HSE06 on r2SCAN geometries gives an In atom (bonded to 6 O; 3.86 Å from the defect) at an O vacancy (charge 0; the missing O was bonded to 1 In, 1 Ga and 1 Zn; nearest metals Zn at 1.5 Å, In at 1.6 Å, Ga at 2.6 Å, Ga at 3.3 Å and In at 3.7 Å) in amorphous phase of InGaZnO4 (3 K/ps quench) (remark: such values missed their lab check, which had only other elements; a learned potential made the glass) a quadrupole coupling constant C_Q of ¹¹⁵In of 108 MHz. HSE06 on r2SCAN geometries gives an In atom (bonded to 5 O at 2.05 to 2.30 Å) in amorphous In-Zn oxide (In:Zn = 5:1) (defect-free, quenched sample 3) (remark: such values missed their lab check, which had only other elements; a learned potential made the glass) a quadrupole coupling constant C_Q of ¹¹⁵In of -208 MHz. r2SCAN ΔSCF predicts that an O atom (bonded to 2 Ta at 1.88 to 1.97 Å with an angle of 138°; 2.5 Å from the defect's centre; 4.1 Å into the amorphous Ta2O5 from the electrode's outer plane) at interstitial O (1.8 Å into the amorphous Ta2O5 from the electrode's outer plane) in a stack of amorphous Ta2O5 between TiN(001) electrodes with 5.2 more O per nm² (remark: atoms' shifts narrowly missed their lab check; one small model of the interface; includes a wider rearrangement of the stack; the oxide's binding energies are probably too high) has an O 1s core-electron binding energy (CEBE) from the Fermi level, with one-line calibration to experiment of 530.19 eV. rev-vdW-DF2 predicts that Cu(dmap) adsorbed on Al/Cu-terminated η2-CuAl(001) (axes b < c < a) (dmap: 1-dimethylamino-2-propoxide) (remark: this method missed its lab check) has an E_f [Cu(s)/CH4(g)/H2O(g)/NH3(g)/H2(g) references] of 2.68 eV. r²SCAN gives an O–O defect pair (OP–OP) in zinc-blende InP (charge 0, atom: O with 4 In at 2.20 to 2.70 Å, part of the defect) a ground-state partial charge on oxygen from Bader analysis of -1.13 e. ωB97X-D3(BJ) predicts that the gas-phase oxygen atom transfer reaction IrH(CO)3 + N2O → IrH(O)(CO)3 + N2 has a q_Hirshfeld(Ir) in the first reactant of -0.10 e, a d(N–O) of the reacting bond in the second reactant of 1.18 Å, a MBO(N–O) for the reacting bond in the second reactant of 1.74 and a reaction-site N charge in the second reactant from Hirshfeld population analysis of 0.22 e. rev-vdW-DF2 gives the reaction MoNBr3* → MoNBr2* + Br* on Mo/N-terminated β-Mo2N(001) (remark: this method missed its lab check) an energy barrier for the surface reaction from the adsorbed initial state of 0.04 eV. r²SCAN predicts that an O atom (bonded to 2 In and 2 Ga; to 1 In and 2 Ga without the defect; 2.43 Å from the defect) at an O vacancy holding one H (charge +1; as H on metal; the missing O was bonded to 3 Ga; nearest metals Ga at 1.7 Å, Ga at 1.9 Å, Ga at 2.2 Å, In at 3.2 Å and Ga at 3.7 Å) in In-Ga-O in the amorphous phase (In:Ga at. ratio 1:2) (remark: such values missed their lab check; a learned potential made the glass; includes a lasting rearrangement of the glass) has a ¹⁷O quadrupole coupling C_Q (eQV_zz/h) of -2.56 MHz and an asymmetry parameter of the nuclear quadrupole interaction of 0.78. PBEsol on HSE06 geometries gives a substitutional Mn dopant in diamond (carbon) (charge 0, spin 1/2, about D2d symmetry, nucleus: C with 4 C at 1.54 Å, 3.57 Å from the atom with the most spin, mean of 2 alike) an isotropic ¹³C hyperfine coupling constant of 0.17 MHz, a ¹³C anisotropic hyperfine parameter b (A∥ = a + 2b) of 0.51 MHz and a Voronoi spin population of the atom of 0.000 electrons. TASK on r2SCAN+rVV10 geometries gives the short-circuited Mo(110)/Pca2_1-Hf0.5Zr0.5O2(001)/Mo(110) heterostructure (8 cation planes thick, ordered alloy, bcc Mo strained to fit the film, abrupt single-domain model, polarization counted from cubic fluorite, with 1/2 O added for each outermost cation at its top interface, polarized toward the top interface) (remark: not checked against measurements) an out-of-plane internal field E_int in the film (positive if parallel to the polarization) of 0.0 MV/cm. one-shot HSE06 on r2SCAN+rVV10 orbitals and geometries predicts that a freestanding (110)-oriented rutile TiO2 (P42/mnm) film 6 cation layers thick (2×1 cell, bare, doped with 1 Zr for Ti per 38 Å² cell, dopants in the second cation layer) (remark: not checked against measurements) has a solution energy (taking up monoclinic ZrO2 and giving off rutile TiO2) of 0.556 eV per Zr. HSE06 predicts that a Si dangling bond (backed by two C and one O) near the interface of SiO2 on 3C-SiC(001) (0.8 Å into the 3C-SiC from interface 1, total charge 0, reaction: Si• + HF → Si-F + H) (remark: one path at one site in one model; the released atom ends up bonded, not free; not checked against measurements) has an initial-state energy on the reaction path, measured from the bare neutral dangling bond and isolated HF of -0.15 eV and a TS energy referenced to the separated reactants, neutral dangling bond and gas-phase HF of 1.42 eV. LAK on r2SCAN geometries predicts that an O atom (bonded to 3 In and 1 Zn; 3.24 Å from the defect) at interstitial H (charge -1; as H on metal; nearest metals In at 1.9 Å, In at 2.0 Å, Zn at 2.9 Å, In at 3.1 Å and In at 3.1 Å) in In-Zn-O in the amorphous phase (In:Zn at. ratio 2:1) (remark: such values missed their lab check; a learned potential made the glass; usually not the lowest form at this charge) has a ¹⁷O quadrupole coupling C_Q (eQV_zz/h) of 2.33 MHz. transition-state theory with Eckart tunneling on r2SCAN-D4//ωB97X-D3(BJ) gives the gas-phase abstraction Rh(EtCp)(CO)2 + CH3 → Rh(cyclo[C(CH2CH2)CHCHCHCH])(CO)2 + CH4 (remark: not checked against measurements) a common logarithm of the high-pressure limiting rate coefficient in cm³ molecule⁻¹ s⁻¹ at 100 °C of -18.4, a common logarithm of the high-pressure limiting rate coefficient in cm³ molecule⁻¹ s⁻¹ at 200 °C of -17.6, a common logarithm of the high-pressure limiting rate coefficient in cm³ molecule⁻¹ s⁻¹ at 300 °C of -16.9 and a common logarithm of the high-pressure limiting rate coefficient in cm³ molecule⁻¹ s⁻¹ at 400 °C of -16.4. PBE0-D3(BJ) on r2SCAN+rVV10 geometries gives the reaction C-C + HBr → C-Br + H-C of one molecule with one C-C bond in hydrogenated amorphous carbon (a-C:H, 36 at.% H, C96H54 cell) (at one 1.58 Å bond picked for a low transition state, with the attacked C bonded to 4 C, and the leaving C to 1 H and 2 C at angles of 110° and 125° to the bond) (remark: the glass is a bond-switching model; a higher saddle may lie on the way) a theoretical zone-centre energy gap of the cell at the reaction's saddle point of 2.42 eV. rev-vdW-DF2 gives the band of the antisymmetric deformation of CH3 bonded to Si (mixed with the umbrella of CH3 bonded to N; 4 modes per cell) at the reacting site after the step SiMe2(NMe2)2 → SiMe2(NMe2)* + NMe2* on pristine m-HfO2(-111) surface (1.3 nm² cell) (remark: not checked against measurements; the product may have lower forms) a surface-normal component of the infrared intensity per cell of 2.6 km/mol.